AlAg (P3m1), Li replacing Ag (Li_Ag) (site 1 of 4), sublattice concentration 1/16 | MACE-MPA-0 (machine-learned potential) | substitutional energy -0.6 eV
HgCdSSe (R3m), neutral S vacancy (V_S), -3% biaxial strain in the (0001) plane of the ordered structure, 28-atom supercell | DFT (PBEsol) | mean radial shift ⟨Δr⟩ of the defect's first neighbours (negative if inward) -0.291 Å | largest atomic shift in the host crystal 0.752 Å